clean cubic TaN(100) in a distorted geometry, surface Ta atom (bonded to 5 N, and to Cl of the adsorbate; 0.6 Å below the adsorbate-free surface's top heavy atom; one of 4 alike) beside reacted SiCl4 (split into Si (on N) and 4 × Cl (on Ta)), coverage 0.65 per nm² by RPBE ΔSCF on r2SCAN+rVV10 geometries (remark: its lab check passed, but had no case like this; the thin slab distorts; the surface is metastable, as it has a lower form; the slab is probably too thin, so it may be 0.4 eV off; its calibration, in a metal, may not carry over; other products may be lower) => core-level Ta 4f7/2 binding energy (from the Fermi level, calibrated to one measured line) 23.81 eV